Q: What does BEEF-vdW give for L12 VPd3 (+4.5% strain applied along the [001] axis)?
A: The N(E) within ~0.2 eV of E_F is 1.273 states/eV per atom, the Fermi velocity averaged over the Fermi surface is 2.163 10⁵ m/s, the spin polarization around the Fermi energy is 80.00 %, the maximum local spin moment is 1.560 μ_B, the E_strained − E_unstrained is 12.49 meV/atom and the axial stress under uniaxial loading (tensile positive) is 5.997 GPa.

Q: What does DFT (PBEsol) give for Ba6MgPbO2 in Fm-3m (+1% biaxial strain in the (001) plane)?
A: The N(E) within ~0.2 eV of E_F is 0.968 states/eV per atom, the E_strained − E_unstrained is 1.051 meV/atom and the average of the two in-plane principal stresses (tension taken as positive) is 0.506 GPa.